Computed values

Tl3CdBi (P21/m)
functional: rMS-RPBEl
density of states within about 0.4 eV of the Fermi level: 0.431 states/eV per atom

RaHN (I4mm, no. 107), N-site C (C_N), 1 in every 8 substituted
functional: r2SCAN
net spin moment of the cell: 1 μB
largest spin moment on one atom: 0.393 μB

CsVSe2(100) surface (C2/c, no. 15), thickness t = 10.5 Å
functional: PBEsol
surface energy: 0.21 J/m2

Sr4Ag(010) surface (Fdd2, no. 43), thickness t = 7.5 Å
functional: r2SCAN
remark: doubtful: it includes the strain energy of another functional's geometry
surface energy: 0.47 J/m2

Co4Ni (I4/m, no. 87)
functional: r2SCAN
density of states within about 0.4 eV of the Fermi level: 0.892 states/eV per atom
spin polarisation near the Fermi level: -71.36 %
shear modulus (Hill average): 86.28 GPa
Young's modulus (Hill average): 228.2 GPa
elastic constant C11: 299.5 GPa
elastic constant C12: 151.6 GPa

NbPdGe (P-62m, no. 189), neutral Nb vacancy (V_Nb), 27-site supercell, all Δμ = 0 relative to the elemental phases
functional: SCAN
remark: doubtful: it includes the strain energy of another functional's geometry
defect formation energy: 1.06 eV

Si3C (R3, no. 146), C-site B (B_C) (site 3 of 3), 1 in every 12 substituted
functional: HSE06
remark: doubtful
net spin moment of the cell: 0.500 μB
largest spin moment on one atom: 0.041 μB

Cu2Ga4P2Se3S (C2, no. 5)
functional: HSE06
shear modulus (Hill average): 38.45 GPa
Young's modulus (Hill average): 98.39 GPa
energy of mixing from CuGa2PSe2 and CuGa2PS2 in the I-4m2 structure: 0.707 meV/atom
Poisson's ratio (Hill average): 0.279
longitudinal speed of sound in a polycrystal: 5.085 km/s
transverse speed of sound in a polycrystal: 2.814 km/s